| Formula | Space group | Case | Theory | Remark | Result | observed |
|---|---|---|---|---|---|---|
| Fe₃SO₆ | R3 | - | SevenNet-0 (machine-learned potential) | without LO-TO splitting | highest zone-center phonon frequency 793 cm⁻¹ | - |
| CsLuS₂O₈ | C2/m | +1.5% biaxial strain in the (100) plane, other dimensions held | PBE+D3(BJ) | - | mean electron effective mass 0.57 electron masses | - |
| TiPtSi2 | Pmma | - | DFT-PBE | - | formation energy -0.6 eV per atom | - |
| BiSbTe₂Se | - | two-dimensional structure | DFT-PBE | - | theoretical band gap 0.8 eV | - |
| cobalt aluminide (CoAl) | P6₃/mmc | no spin | DFT-PBEsol | - | density of states within about 0.4 eV of the Fermi level 0.991 states/eV per atom; energy relative to the ferromagnetic start 8.06 meV per Co atom | - |
| Mg₂SnBr₆ | - | two-dimensional structure, +1.6% biaxial strain in its plane | HSE03 | - | ionization potential 6.8 eV | - |
| rock-salt lanthanum antimonide | Fm-3m | -1% biaxial strain in the (001) plane | DFT-PBE | - | density 6.284 g/cm³; mean distance to the nearest neighbour 3.240 Å; shortest distance from Sb to its first shell of neighbours 3.240 Å; longest distance from Sb to its first shell of neighbours 3.281 Å; strain normal to the (001) plane 0.238 % | - |
| TaGe | Pm | - | rSCAN | - | density of states within about 0.4 eV of the Fermi level 0.498 states/eV per atom | - |
| K₂Be₂AsSb | P-6m2 | - | PBE+D3(BJ) | - | formation energy -0.3 eV per atom | - |
| cobalt dibromide (CoBr₂) | - | two-dimensional structure, +0.8% uniaxial strain along a shortest lattice vector | DFT-PBEsol | - | density of states within about 0.2 eV of the Fermi level 1.603 states/eV per atom; spin polarisation near the Fermi level -90.13 %; largest spin moment on one atom 2.363 μB; energy relative to the unstrained cell 0.076 meV/atom; uniaxial stress, positive in tension 0.171 N/m | - |
| LuNi5 | P6/mmm | +2.4% biaxial strain in the (11-20) plane, other dimensions held | DFT-PBEsol | - | density of states within about 0.2 eV of the Fermi level 1.060 states/eV per atom; spin polarisation near the Fermi level -28.68 %; largest spin moment on one atom 0.355 μB; energy relative to the unstrained cell 17.45 meV/atom; mean in-plane stress, positive in tension 8.725 GPa | - |
| c-zirconium oxide | - | at 6 GPa | GW (G0W0@PBE) | - | theoretical band gap 4.8 eV | ZrO2 (cubic fluorite, Fm-3m) at ambient pressure: band gap = 5.8 eV (indirect) |